First-principles data

We ran r²SCAN ΔSCF on r²SCAN+rVV10 geometries on a C atom (bonded to 2 O and C, and to O of the surface) of intact adsorbed EtCOOH on bare monoclinic HfO2(-111) (coverage 0.76 per nm²) (remark: its lab check passed, but had no case like this; at best metastable, as a reacted form is lower; a bond of the surface opens) and found that its C 1s core-level binding energy (CLBE, from the surface's pre-adsorption vacuum level, aligned to one measured peak) is 294.27 eV.
We ran r²SCAN on HSE06 geometries on the Ru_Ti defect in antiferrodistortive strontium titanium oxide (charge +2, spin 1, about C1 symmetry, nucleus: Ti with 6 O at 1.88 to 2.01 Å, 3.93 Å from the atom with the most spin) (remark: hardly checked against measurements for such a metal; some of the distortion may be the host's own; in a test radical the isotropic part was over 25% off the all-electron value) and found that its ⁴⁷Ti isotropic hyperfine coupling constant is 0.74 MHz and its dipolar hyperfine constant T for ⁴⁷Ti (A∥ = a_iso + 2T) is -0.04 MHz.
We ran RPBE on r²SCAN geometries on manganese impurity atoms dissolved in Ru2Al3 (I4/mmm) (chemical-potential range limited by precipitation of the pure elements or by vacancies forming spontaneously, without other compounds as competing phases) (remark: the same calculation in r2SCAN missed its lab check; this route is in doubt) and found that its equilibrium activation energy for diffusion by the Ru vacancy mechanism, relative to its most stable site (Ru-rich limit) is 6.31 eV, its Ru-rich equilibrium activation enthalpy of diffusion via V_Al, with its most stable site as the zero of energy is 2.55 eV, its Al-rich equilibrium activation enthalpy of diffusion via V_Ru, with its most stable site as the zero of energy is 3.61 eV and its equilibrium activation energy for diffusion by the Al vacancy mechanism, relative to its most stable site (Al-rich limit) is 5.47 eV.
We ran r2SCAN meta-GGA on an extra Ar atom in amorphous Ta4N5 (mean over cells, without zero-point energy) (remark: not checked against measurements; a cell of the glass isn't fully settled; the settled glass's own saddles weren't calculated, which makes the barrier unsure; leaves out a cell with no converged saddle; for H in metallic glasses such barriers are mostly above the measured ones; a learned potential made the glass) and found that its E_a,perm per atom (Ar gas reference) is 7.95 eV.
We ran r2SCAN meta-GGA on an extra rhodium atom in organosilicate glass (SiCOH) with one methyl group per three Si (defect charge 0, energetically preferred site of each cell, arithmetic mean over cells) (remark: the glass is a bond-switching model) and found that its Bader charge of Rh is -0.25 e and its M_tot is 1 μ_B.
We ran HISS on substitutional N on the Si site near the Si(001) surface covered with HfO2 (2.1 Å into the silicon from its upper (001) interface with HfO2 (interface 1)) (remark: one site in one model; includes a wider rearrangement of the stack; the same calculation in HSE06 missed its lab check) and found that its E(0/-1) − E_V, with E_V of Si is 1.03 eV.
When a Si dangling bond (backed by three O) with Sb in place of the Si near the interface of nitrided SiO2 on Si(001) (within non-crystalline SiO2, 5.9 Å from interface no. 1) is calculated with HSE06 hybrid DFT (remark: one site in one model; shallow levels aren't counted), the Fermi-level-independent charge state within the band gap of Si is 0.00 e.
When the pre-reaction complex of the gas-phase ligand exchange WH2Cl4 + BH3 → WH3Cl3 + BH2Cl (spin multiplicity 1) is calculated with PW6B95-D3(BJ)//ωB97X-D3(BJ) (remark: not checked against measurements), the enthalpy at 298 K with respect to the infinitely separated reactants is -94.4 kJ mol⁻¹.
We ran LAK on r²SCAN geometries on an In atom (bonded to 6 O at 2.05 to 2.35 Å) in amorphous oxide of In and Ga in the atomic ratio 1:1 (non-defective cell, melt-quench realization 6) (remark: such values missed their lab check, which had only other elements; a learned potential made the glass) and found that its ¹¹⁵In quadrupolar coupling constant C_Q is 280 MHz.
We ran r²SCAN with HSE06 band edges on the Mn_Zr defect in antiferroelectric lead zirconium oxide (chemical potentials referenced to the elemental phases) (remark: not checked against measurements) and found that its defect formation energy E^f for a mid-gap Fermi level is 5.40 eV and its most stable charge state with the Fermi level at midgap is -1 e.
When an In atom (bonded to 6 O at 2.15 to 2.26 Å) in amorphous indium gallium zinc oxide with an atomic ratio of In:Ga:Zn = 5:1:3 (non-defective cell, melt-quench realization 6) is calculated with LAK on r²SCAN geometries (remark: such values missed their lab check, which had only other elements; a learned potential made the glass; the sign means little, as η is near 1), the ¹¹⁵In quadrupolar coupling constant C_Q is -113 MHz.
We ran rev-vdW-DF2 on HCOO adsorbed on Ru(0001) precovered with 1.3 (Cp) per nm² (1.59 nm² cell) and found that its closest O(ads)–Ru(surf) contact is 2.12 Å, its adsorbate O–C bond length is 1.27 Å and its adsorbate C–H bond length is 1.11 Å.
When a Ga atom (bonded to 4 O; to 5 O without the defect; 2.36 Å from the defect) at an O vacancy (charge +2; the missing O was bonded to 1 In and 2 Ga; nearest metals Ga at 2.4 Å, Ga at 2.6 Å, In at 2.6 Å, In at 3.0 Å and Ga at 3.1 Å) in amorphous oxide of In and Ga in the atomic ratio 1:5 is calculated with r2SCAN meta-GGA (remark: not checked against measurements; a learned potential made the glass; includes a lasting rearrangement of the glass; without the cell's charged background, about 0.2 eV higher per unit of positive charge; with the core hole its sign may differ), the Ga 1s binding energy shift in the initial-state approximation, relative to the Ga mean in the pristine film is 0.18 eV and the ΔE_B(Ga 1s, initial state) with respect to the same site in the defect-free cell is 0.19 eV.
We ran HSE06+D3(BJ) on near-interface H interstitial in the h-BN/ML MoS2 heterostructure (3.6 Å into the h-BN from interface 2, bonded to 1 N at charge +1, bonded to 2 B at charge -1) (remark: one site in one model; one charge is only metastable; includes a wider rearrangement of the stack; not converged with the cell's size; this method missed its lab check; includes rebonding) and found that its ΔQ (+1/-1) is 38.3 amu^½ Å.
When vacancy-assisted niobium migration in molybdenum disilicide (I4/mmm) (Mo-site species + V_Mo pair, chemical-potential range cut off by elemental precipitation or spontaneous vacancies, stability against other compounds not imposed) is calculated with PBEsol on r²SCAN geometries (remark: the same calculation in r2SCAN missed its lab check; may not be converged with the cell's size; a structure wasn't relaxed in its final electronic state; an upper bound; diffusion in real samples may be far faster), the E_a for diffusion, equilibrium c_v, Mo-rich is 10.05 eV and the E_a for diffusion, equilibrium c_v, Si-rich is 8.24 eV.
We ran rev-vdW-DF2 on the reaction ZrCpCl3* + H* → ZrCl3* + CpH* on Al-terminated D023-ZrAl3(110) (remark: this method puts whole depositions too far uphill) and found that its reaction energy with each species adsorbed separately is 0.69 eV.
When a Ge vacancy near the SiO2/strained Si0.75Ge0.25(110) interface (in-plane lattice parameter of Si) (2.6 Å from the interface 2 plane, in Si0.75Ge0.25, coordinated to 4 Si) is calculated with HSE06 hybrid DFT (remark: one site in one model; shallow levels aren't counted; includes a wider rearrangement of the stack; the defect moves or rebonds away from this site), the q(E_F = E_VBM), Si0.75Ge0.25 is 0.00 e and the stable charge state at the CBM of Si0.75Ge0.25 is -1 e.
We ran harmonic transition-state theory on r²SCAN+rVV10//rev-vdW-DF2 on HCOOH(ads) → HCOO(ads) + H(ads) on Ir(111) at a PF3 precoverage of 2.9 nm⁻² (surface cell area 1.03 nm²) (remark: the same calculation in rev-vdW-DF2 missed its lab check on clean surfaces' barriers; any barrier to entering the layer is left out) and found that its base-10 logarithm of the reaction probability per incident gas molecule at 300 °C, if not blocked by the layer is 0.0.
We ran r²SCAN-D4//ωB97X-D3(BJ) on gaseous Cu(CO) (name: carbonylcopper) (remark: not checked against measurements; a ground state's spin is unsure; this method's vertical and adiabatic electronic energies are in an impossible order, so at least one is poor) and found that its AEA to a weakly bound anionic complex of fragments is 0.43 eV.
We ran r²SCAN+rVV10 on rev-vdW-DF2 geometries on an ordered monolayer of the carboxylic acid C12H24O2 (R-COOH → RCOO* + H*, R = undecyl, H* on a surface anion) on bare wurtzite ZnO(10-10) (4.47 molecules per nm², 3 per cell) (remark: not checked against measurements) and found that its ΔE_rxn per molecule (vs uncoated surface + gas, negative if favourable) is -2.93 eV.
When gaseous SnCl4(thf) (name: tetrachloro(tetrahydrofuran)tin) is calculated with binary-encounter-Bethe (BEB) theory on G0W0 levels//ωB97X-D3(BJ) (remark: not checked against measurements), the electron kinetic energy at the ionisation cross-section peak (E_peak) is 71 eV.
When an O atom (bonded to 1 Ga and 2 Zn; 2.68 Å from the defect) at an O vacancy holding one H (charge -1; as H on metal; the missing O was bonded to 1 In and 2 Ga; nearest metals Ga at 1.9 Å, Ga at 1.9 Å, Zn at 3.0 Å, Ga at 3.1 Å and Ga at 3.2 Å) in amorphous indium gallium zinc oxide with an atomic ratio of In:Ga:Zn = 1:2:1 is calculated with r2SCAN meta-GGA (remark: such values missed their lab check; a learned potential made the glass; it may ionize in a larger cell; metals trap two of the electrons, and in HSE06 such forms are almost never as stable as charge +1; includes a lasting rearrangement of the glass), the NQCC C_Q for ¹⁷O is 4.78 MHz and the EFG tensor asymmetry is 0.29.
We ran HSE06 hybrid DFT on the (Nb_Zr + Cl_O) complex in monoclinic zirconium oxide (P2_1/c) (charge -1, spin 1/2, on the O site with 3 Zr at a mean 2.09 Å, about C1 symmetry, nucleus: Zr with 7 O at 2.06 to 2.30 Å, 3.4 Å from the atom with the most spin) (remark: hardly checked against measurements for such a metal; the isotropic part lacks core polarization) and found that its ⁹¹Zr anisotropic hyperfine coupling constant b (A∥ = a + 2b) is 0.49 MHz.
We ran r²SCAN+rVV10 on perovskite SrHfO3 with 2 Er for Hf and 1 O vacancy in 8 formula units (lowest arrangement found, stress-free, space group Pm) (remark: not checked against measurements; 4f levels left out) and found that its O contribution to the valence band maximum is 0.86, its Er contribution to the valence band maximum is 0.09, its fractional contribution of erbium to the conduction band edge is 0.52, its fractional contribution of strontium to the conduction band edge is 0.23 and its fractional contribution of oxygen to the conduction band edge is 0.21.
When the Ta_i defect in rutile titania (P4_2/mnm) is calculated with HSE06 hybrid DFT (remark: a lower state may be missing; spin-orbit coupling matters here, and is left out; a less sure level; less sure for a partly filled d or f shell; the host's gap is unsure; the guest may have taken a host atom's site; this method missed its lab check), the (4+/3+) charge transition level below the CBM is 0.06 eV.
We ran RPBE//rev-vdW-DF2 on the reaction Ta(HN(CH3)2)(N(CH3)2)4N* → Ta(N(CH3)2)4N* + HN(CH3)2* on N-terminated ε-TaN(10-11) (remark: this method puts whole depositions too far uphill) and found that its reaction energy with each species adsorbed separately is -2.81 eV.
We ran DFT-LDA on a (001) superlattice of rock-salt MgO and ZnO (2 and 1 cation planes in turn, stress-free, space group I4/mmm, pseudocubic axes a ≤ b) (remark: the same calculation in r2SCAN+rVV10 missed its lab check) and found that its frequency of the a-polarised soft phonon is 339 cm-1, its soft-mode frequency along the b axis is 339 cm-1, its soft-mode frequency along the c axis is 259 cm-1, its fractional soft-mode contribution to ε_ion along a is 0.64, its relative contribution of the soft mode to the lattice dielectric constant along b is 0.64 and its proportion of the ionic dielectric response along c arising from the soft phonon is 0.37.
We ran rev-vdW-DF2 on the band of the antisymmetric Si-O stretch of O bonded to two Si (one mode per cell) at the reacting site before the step O-SiMe3* + ZrCp(NMe2)3 → O-Zr(C5H5)(NMe2)2* + SiMe3(NMe2) (earlier: SiMe3(NMe2) binds at O-H and loses NMe2 as HNMe2) on α-cristobalite SiO2(101) with 4.9 single silanols per nm² (1.6 nm² cell) (remark: not checked against measurements) and found that its out-of-plane IR intensity per cell is 300 km/mol.
When the Pt_Al defect in α-aluminium oxide (charge +2, spin 1/2, about C1 symmetry, nucleus: Pt with 6 O at 1.90 to 1.98 Å, part of the defect and with the most spin) is calculated with PBEsol on HSE06 geometries, the Voronoi spin population of the atom is 0.308 electrons.
We ran r²SCAN with semicore states on an O atom (bonded to 3 Ga at 1.85 Å) in amorphous Ga2O3 (defect-free, quenched sample 6) (remark: such values missed their lab check; a learned potential made the glass) and found that its NQCC C_Q for ¹⁷O is 5.63 MHz.
We ran r²SCAN on HSE06 geometries on P on In's site next to P on In's site in zinc-blende InP (F-43m) (charge +1, spin 1/2, about C1 symmetry, nucleus: P with 1 P at 2.23 Å and 3 In at 2.59 to 2.64 Å, 4.1 Å from the atom with the most spin) (remark: this charge is never the stable one) and found that its Voronoi spin population of the atom is 0.073 electrons.
We ran binary-encounter-Bethe (BEB) theory on G0W0 levels//ωB97X-D3(BJ) on gaseous HfCl(OH)3 (name: chlorotrihydroxohafnium) (remark: not checked against measurements) and found that its total electron-impact ionization cross section at 12 eV is 0.162 Å², its total electron-impact ionization cross section at 15 eV is 1.88 Å², its total electron-impact ionization cross section at 20 eV is 4.86 Å², its total electron-impact ionization cross section at 30 eV is 9.02 Å², its total electron-impact ionization cross section at 50 eV is 12.7 Å² and its total electron-impact ionization cross section at 70 eV is 13.7 Å².